| Formula | Symmetry | Case | measured | Method | Result |
|---|---|---|---|---|---|
| rhombohedral elemental ruthenium | R3̄m, No. 166 | (112̄0) facet, 6.7 Å film | Ru (P63/mmc): work function 4.8 eV (approximate) | r²SCAN+SOC | work function 4.47 eV |
| rhombohedral TiZrTaSe₆ | R3, No. 146 | - | - | rVV10 | density of states within about 0.2 eV of the Fermi level 0.461 states/eV per atom |
| cubic CoSeS | P2₁3, No. 198 | (001) facet, 8.3 Å film | - | MACE-MPA-0 (machine-learned potential) | surface energy 0.45 J/m2 |
| tetragonal NbW₂Mo₄ | I4mm, No. 107 | - | - | DFT-r2SCAN | lattice constant a 3.172 Å; lattice constant c 22.29 Å; density 12.50 g/cm³; mean distance to the nearest neighbour 2.731 Å; shortest distance between two atoms 2.721 Å |